When tetragonal BaSbSe₂F [#129] is calculated with optB86b-vdW, the net magnetization is 0.00 μB/atom.